DFT results

formula & space group & theory & result \\
\hline
orthorhombic ordered Ga$_{0.1875}$Al$_{0.8125}$ & Amm2 & r²SCAN & electrons per atom (filled shells, Ga 4s) 1.1; band centre from the Fermi level (filled shells, Ga 4s) -5.83 eV; electrons per atom (filled shells, Ga 4p) 2.1; band centre from the Fermi level (filled shells, Ga 4p) -4.50 eV; electrons per atom (filled shells, Al 3p) 2.0; band centre from the Fermi level (filled shells, Al 3p) -4.66 eV \\
tetragonal ScRh$_2$PtB & P4/mmm & r²SCAN & electrons per atom (filled shells, B 2p) 2.5; band centre from the Fermi level (filled shells, B 2p) -5.37 eV \\
monoclinic In$_3$NpBr$_7$ & Cm & r2SCAN+U & electrons per atom (filled shells, Br 4p) 5.3; band centre from the valence band top (filled shells, Br 4p) -2.43 eV \\
NbGaGe & Cmcm & r²SCAN & electrons per atom (filled shells, Ge 4s) 1.3; band centre from the Fermi level (filled shells, Ge 4s) -9.49 eV; electrons per atom (filled shells, Ge 4p) 2.6; band centre from the Fermi level (filled shells, Ge 4p) -4.25 eV \\
triclinic Ag$_{13}$In$_2$ & P-1 & r²SCAN & electrons per atom (filled shells, Ag 4d) 9.9; band centre from the Fermi level (filled shells, Ag 4d) -4.90 eV; electrons per atom (filled shells, In 5s) 1.4; band centre from the Fermi level (filled shells, In 5s) -5.99 eV; electrons per atom (filled shells, In 5p) 2.7; band centre from the Fermi level (filled shells, In 5p) -3.32 eV \\
monoclinic Ni$_8$AlGe$_2$ & C2/m & r²SCAN & electrons per atom (filled shells, Ni 3d) 8.9; band centre from the Fermi level (filled shells, Ni 3d) -1.95 eV; electrons per atom (filled shells, Al 3p) 2.5; band centre from the Fermi level (filled shells, Al 3p) -4.08 eV; electrons per atom (filled shells, Ge 4s) 1.5; band centre from the Fermi level (filled shells, Ge 4s) -9.91 eV \\
monoclinic LiBaTiF$_6$ & C2/c & r2SCAN+U & electrons per atom (filled shells, Ba 5p) 5.9; band centre from the valence band top (filled shells, Ba 5p) -12.79 eV; electrons per atom (filled shells, Ti 3d) 1.9; band centre from the valence band top (filled shells, Ti 3d) -3.70 eV; electrons per atom (filled shells, F 2p) 5.7; band centre from the valence band top (filled shells, F 2p) -5.71 eV \\
tetragonal Y$_2$Ni$_3$PdAs$_4$ & P-4m2 & r²SCAN & electrons per atom (filled shells, Y 4d) 2.2; electrons per atom (filled shells, Ni 3d) 8.9; band centre from the Fermi level (filled shells, Ni 3d) -2.34 eV; electrons per atom (filled shells, Pd 4d) 9.1; band centre from the Fermi level (filled shells, Pd 4d) -3.85 eV; electrons per atom (filled shells, As 4s) 1.6 \\
triclinic C$_{10}$H$_{11}$NTe & P-1 & r2SCAN+rVV10 & electrons per atom (filled shells, C 2p) 2.9; band centre from the valence band top (filled shells, C 2p) -5.13 eV; electrons per atom (filled shells, H 1s) 0.7; band centre from the valence band top (filled shells, H 1s) -6.27 eV; electrons per atom (filled shells, N 2p) 3.1; band centre from the valence band top (filled shells, N 2p) -4.92 eV \\
orthorhombic TaPd$_2$ & Immm & r²SCAN & electrons per atom (filled shells, Ta 5d) 3.8; band centre from the Fermi level (filled shells, Ta 5d) -2.74 eV; electrons per atom (filled shells, Pd 4d) 9.2; band centre from the Fermi level (filled shells, Pd 4d) -3.61 eV \\
tetragonal sodium tetrasulfide & I-42d & r²SCAN & electrons per atom (filled shells, S 3p) 4.5; band centre from the valence band top (filled shells, S 3p) -2.86 eV \\
Sc2AsTe & P63/mmc & r²SCAN & electrons per atom (filled shells, Te 5s) 1.7; band centre from the Fermi level (filled shells, Te 5s) -12.28 eV; electrons per atom (filled shells, Te 5p) 4.7; band centre from the Fermi level (filled shells, Te 5p) -3.91 eV \\
monoclinic MnPd$_2$Te$_3$ & C2/m & r²SCAN & electrons per atom (filled shells, Mn 3d) 5.5; band centre from the Fermi level (filled shells, Mn 3d) -3.31 eV; electrons per atom (filled shells, Pd 4d) 9.3; band centre from the Fermi level (filled shells, Pd 4d) -3.15 eV; electrons per atom (filled shells, Te 5s) 1.8; band centre from the Fermi level (filled shells, Te 5s) -11.67 eV \\
CuAu8In2 & C2/m & r²SCAN & electrons per atom (filled shells, Cu 3d) 9.8; band centre from the Fermi level (filled shells, Cu 3d) -2.61 eV; electrons per atom (filled shells, Au 5d) 9.7; band centre from the Fermi level (filled shells, Au 5d) -4.67 eV; electrons per atom (filled shells, In 5s) 1.3; band centre from the Fermi level (filled shells, In 5s) -6.34 eV \\
orthorhombic Ba$_3$Mg$_9$Ag$_2$ & Immm & r²SCAN & electrons per atom (filled shells, Ba 5p) 6.0; band centre from the Fermi level (filled shells, Ba 5p) -14.10 eV; electrons per atom (filled shells, Ag 4d) 9.9; band centre from the Fermi level (filled shells, Ag 4d) -4.95 eV \\
tetragonal La$_3$YPd$_{12}$ & P4/mmm & r²SCAN & electrons per atom (filled shells, Pd 4d) 9.3; band centre from the Fermi level (filled shells, Pd 4d) -2.67 eV \\